First-principles data

- CsRbGe₂F₆ (No. 6): hybrid DFT (HSE06) average distance from the Rb site to its 9 nearest neighbors 3.125 Å